Computed values

Sc2SiGe (Pm) | RPA@r²SCAN | mixing energy relative to ScSi and ScGe in the Cmcm structure: 5.505 meV/atom